Calculated properties

vdW-DF-cx gives trigonal Ga₄Se₃S (P3m1) a calculated density of 4.78 g/cm3 and an energy above the lowest-energy combination of other phases of 8 meV per atom.

r²SCAN predicts that orthorhombic Li₅S₂Cl (Imm2) has a calculated density of 1.61 g/cm3 and a cohesive energy (E_coh) of 3.49 eV atom⁻¹.

r²SCAN predicts that Li2CuSn2 (P-3m1) has a calculated density of 5.57 g/cm3, an energy above the lowest-energy combination of other phases of 15 meV per atom, a cohesive energy (E_coh) of 3.02 eV atom⁻¹ and a density of states at the Fermi energy of 0.26 per eV per atom.

r²SCAN predicts that tetragonal AgCs₂Cl (P4/mmm) has a calculated density of 4.32 g/cm3, an energy above the lowest-energy combination of other phases of 67 meV per atom and a cohesive energy (E_coh) of 2.44 eV atom⁻¹.

r2SCAN+rVV10 predicts that triclinic TaSeS₃ (P1̄) has a calculated density of 5.29 g/cm3, an energy above the lowest-energy combination of other phases of 114 meV per atom and a cohesive energy (E_coh) of 4.71 eV atom⁻¹.

r2SCAN+rVV10 gives cubic Zr₃Hf (Pm3̄m) a calculated density of 8.21 g/cm3, a cohesive energy (E_coh) of 6.08 eV atom⁻¹ and a density of states at the Fermi energy of 1.391 per eV per atom.

r²SCAN predicts that cubic TiK₂H₆ (Fm3̄m) has a calculated density of 1.45 g/cm3, an energy above the lowest-energy combination of other phases of 205 meV per atom and a cohesive energy (E_coh) of 2.37 eV atom⁻¹.

r2SCAN+rVV10 predicts that cubic HfC₂N₄ (Pn3̄m) has a calculated density of 2.10 g/cm3, an energy above the lowest-energy combination of other phases of 255 meV per atom and a cohesive energy (E_coh) of 6.33 eV atom⁻¹.

r²SCAN predicts that orthorhombic LiB₆C (Amm2) has a calculated density of 2.34 g/cm3, an energy above the lowest-energy combination of other phases of -35 meV per atom and a cohesive energy (E_coh) of 6.07 eV atom⁻¹.

r²SCAN gives LiPd (R-3m) a calculated density of 6.86 g/cm3, an energy above the lowest-energy combination of other phases of -44 meV per atom, a cohesive energy (E_coh) of 3.25 eV atom⁻¹ and a density of states at the Fermi energy of 0.27 per eV per atom.

r²SCAN gives cubic Be₂PtIr (Fm3̄m) a calculated density of 15.33 g/cm3, an energy above the lowest-energy combination of other phases of -14 meV per atom, a cohesive energy (E_coh) of 5.84 eV atom⁻¹ and a density of states at the Fermi energy of 0.18 per eV per atom.

r2SCAN+rVV10 predicts that trigonal SnBiTe (P3m1) has a calculated density of 8.06 g/cm3, an energy above the lowest-energy combination of other phases of 181 meV per atom, a cohesive energy (E_coh) of 2.85 eV atom⁻¹ and a density of states at the Fermi energy of 0.57 per eV per atom.

Experiment gives Zn2GeO4 (hexagonal, R-3) a density of 4.82 g/cm³. r²SCAN predicts that orthorhombic Zn₂GeO₄ (Pbam) has a calculated density of 6.20 g/cm3, an energy above the lowest-energy combination of other phases of 79 meV per atom and a cohesive energy (E_coh) of 4.26 eV atom⁻¹.

r²SCAN gives hexagonal Pb₂ReZr₆ (P6̄2m) a calculated density of 9.35 g/cm3, an energy above the lowest-energy combination of other phases of 21 meV per atom, a cohesive energy (E_coh) of 5.54 eV atom⁻¹ and a density of states at the Fermi energy of 1.00 per eV per atom.

Measurements on TiNiSn (F-43m) find a density of 7.14 g/cm³ (AgAsMg type, powder, X-ray density). r²SCAN predicts that half-Heusler TiNiSn (F-43m) has a calculated density of 7.27 g/cm3, an energy above the lowest-energy combination of other phases of -144 meV per atom and a cohesive energy (E_coh) of 4.78 eV atom⁻¹.

r²SCAN gives Ru3OsSi4 (R-3m) a calculated density of 10.10 g/cm3, an energy above the lowest-energy combination of other phases of 20 meV per atom, a cohesive energy (E_coh) of 6.28 eV atom⁻¹ and a density of states at the Fermi energy of 0.12 per eV per atom.